Simulation summary

formula, space group, functional, polycrystalline longitudinal sound velocity [km s⁻¹], polycrystalline shear wave velocity v_s [km s⁻¹], Debye temperature (T_D) derived from the elastic tensor [K]
scandium tantalum carbide Sc2TaC2, No. 164, "r2SCAN, from the elastic constants", 6.15, 3.60, 473
defect chalcopyrite Ga2ZnSe4, No. 82, "r2SCAN, from the elastic constants", 3.99, 2.33, 262
LaYO2(O2), Cm, "r2SCAN, from the elastic constants", 6.17, 3.17, 434
sodium gadolinium selenide NaGd2Se3, No. 71, "r2SCAN, from the elastic constants", 4.10, 2.40, 265
barium arsenide BaAs, No. 189, "r2SCAN, from the elastic constants", 3.51, 1.92, 192
magnesium zinc sulfide Mg2ZnS3, No. 36, "r2SCAN, from the elastic constants", 6.02, 3.00, 359
wolframite TaInO4, No. 13, "r2SCAN, from the elastic constants", 5.95, 3.04, 440
chalcopyrite BeSiAs2, -, "r2SCAN, from the elastic constants", 6.42, 3.95, 484